DFT results

gaseous HfCl3(NCO), name: trichloro(isocyanato)hafnium by ωB97X-D3(BJ) → Hf-Cl distance (center to ligand) 2.321 Å, Hf-N distance 2.005 Å, Cl-Hf-Cl angle 110 degrees, Cl-Hf-N angle 109 degrees
gas-phase reaction HfCl4 + Si(OH)(OSiH3)3 → Hf(OSi(OSiH3)3)Cl3 + HCl, second reactant: a molecular model of a lone silanol; surface modeled: silica by ωB97X-D3(BJ) → Hf-Cl distance (reacting bond in the first reactant) 2.31 Å, Hf-Cl Mayer bond order (reacting bond in the first reactant) 1.17, Hirshfeld charge on the Hf in the first reactant 0.66 e, H-O distance (reacting bond in the second reactant) 0.96 Å, H-O Mayer bond order (reacting bond in the second reactant) 0.93
the gas-phase reaction HfCpCl3 + SiF(OSiH3)3 → HfCpCl2F + SiCl(OSiH3)3, second reactant: a molecular model of a fluoride; surface modeled: silica by ωB97X-D3(BJ) → Hf-Cl distance (reacting bond in the first reactant) 2.35 Å, Hf-Cl Mayer bond order (reacting bond in the first reactant) 1.10, Hirshfeld charge on the Hf in the first reactant 0.56 e, Si-F distance (reacting bond in the second reactant) 1.58 Å, Si-F Mayer bond order (reacting bond in the second reactant) 1.22, Hirshfeld charge on the Si at the reaction site in the second reactant 0.63 e
gas-phase reaction HfCpCl3 + Si(OOH)(OSiH3)3 → Hf(OOSi(OSiH3)3)CpCl2 + HCl, second reactant: a molecular model of a hydroperoxide; surface modeled: silica by ωB97X-D3(BJ) → Hf-Cl distance (reacting bond in the first reactant) 2.35 Å, Hf-Cl Mayer bond order (reacting bond in the first reactant) 1.10, Hirshfeld charge on the Hf in the first reactant 0.56 e, H-O distance (reacting bond in the second reactant) 0.97 Å, H-O Mayer bond order (reacting bond in the second reactant) 0.96
product-side complex on the gas-phase pathway from HfCl4 + Si(OSiH3)3 to HfCl3 + SiCl(OSiH3)3, doublet; second reactant: a molecular model of an E′ centre, which is a threefold Si with an unpaired electron; surface modeled: silica by ωB97X-D3(BJ) → Hf-Cl distance (bond that the reaction breaks) 3.63 Å, Hf-Cl Mayer bond order (bond that the reaction breaks) 0.05, Si-Cl distance (bond that the reaction forms) 2.03 Å, Si-Cl Mayer bond order (bond that the reaction forms) 1.21
gas-phase reaction HfCpCl3 + SiH3OH → Hf(OSiH3)CpCl2 + HCl, second reactant: a molecular model of a lone silanol, in its smallest model; surface modeled: silica by ωB97X-D3(BJ) → Hf-Cl distance (reacting bond in the first reactant) 2.35 Å, Hf-Cl Mayer bond order (reacting bond in the first reactant) 1.10, Hirshfeld charge on the Hf in the first reactant 0.56 e, H-O distance (reacting bond in the second reactant) 0.96 Å, H-O Mayer bond order (reacting bond in the second reactant) 0.94
transition state (TS) for gas-phase formation of Hf(OOSi(OSiH3)3)Cl3 and HCl from HfCl4 and Si(OOH)(OSiH3)3, singlet path; second reactant: a molecular model of a hydroperoxide; surface modeled: silica by ωB97X-D3(BJ) (remark: another of the model's groups binds in the highest saddle, which may lie too low) → Hf-Cl distance (breaking bond) 2.74 Å, Hf-Cl Mayer bond order (breaking bond) 0.41, H-O distance (breaking bond) 1.43 Å, H-O Mayer bond order (breaking bond) 0.23, Hf-O distance (forming bond) 2.16 Å, Hf-O Mayer bond order (forming bond) 0.53